DFT results

crystal; symmetry; case; theory; remark; calculated band gap [eV]
Mg3Ge2; P43212; (100) face, 8.0 Å thin film; DFT-LDA; -; 0.00
HgZn4Se2Te3; R3m; (11-20) face, 4.2 Å thin film; AM05; -; 2.47
PdNi2InSb; P3m1; -; r²SCAN+rVV10; -; 0.00
La2Cs2SeSTe2; Pm; -; r2SCAN meta-GGA; -; 2.01
Si2GeO6; C222; -; HSE06@PBE; -; 6.66
Ir2Co; -; slab model of the (110) surface, ≈9-Å-thick layer, film plane {100} in the underlying cubic frame; PBEsol+DMFT; -; 0.00
Ba5Ca; Amm2; -; HSE06 hybrid DFT; -; 0.00
Zn6S5Se; C2; (100) surface, 5.7 Å film; r2SCAN meta-GGA; -; 2.70
InTaO3; C2/m; (010) face, 8.3 Å thin film; HSE06 hybrid DFT; -; 2.22
Fe5O8; -; slab model of the (110) surface, thickness ≈ 10 Å; r2SCAN meta-GGA; -; 0.00
SnNi2S3; P-3m1; -; HSE06 hybrid DFT; doubtful: this method may have relaxed the cell to another structure than the given one; 0.81
copper(II) hexafluorozirconate; C2/m; (001) face, 8.3 Å thin film; PBEsol+DMFT; -; 6.54
Mg4Au6InHg; P2/m; -; r2SCAN meta-GGA; -; 0.00
PtAgBi2; P-3m1; (10-10) face, 3.8 Å thin film; HSE12; -; 0.00
YAg2In; -; (110) film, about 10 Å thick; SCAN+rVV10; -; 0.00
H6InGaN2F6; Cm; -; HSE06 hybrid DFT; -; 6.83
Pt4Zn3Ga; Fmmm; -; HSE06 hybrid DFT; -; 0.00
Hf4MoWPb2; P4/mmm; -; MN15-L; -; 0.00
Zr2Cu3Al; Fmmm; -; DFT (PBEsol); -; 0.00
TaPt2; Cmcm; (001) surface, 11.8 Å film; HSE06 hybrid DFT; -; 0.00
Ti3Mo2; -; slab model of the (0001) surface, roughly 9 Å in thickness, a {111} face of the cubic parent, outermost titanium substituted with manganese; HSE12s; -; 0.00
Mg3La4Ge; P4/mmm; (110) face, 5.6 Å thin film; HSE12s; -; 0.00
La3GaSi; P21/m; -; HSEsol; -; 0.00
MnCo5Ni4; Pmmm; -; DFT (PBEsol); doubtful; 0.00
Zr4Pd3PtGe4; Pm; -; WC; -; 0.00
Mo5WSi2; P-4m2; -; HSE06 hybrid DFT; -; 0.00
Ca4LaY3Ir4Zn4; C2; -; HSEsol+SOC; -; 0.00
Sn2Si4CGe5; R3; -; HSE06 hybrid DFT; -; 0.00
SrMg2Pt; R3m; -; r²SCAN+SOC; -; 0.00
HfZr2S2Te3Se; Cm; -; DFT-LDA; -; 0.00
HfTa4Nb5; P4/mmm; (101) surface, 9.7 Å film; DFT (PBEsol); -; 0.00
Mg5Zr4; I4/mmm; -; HSEsol; -; 0.00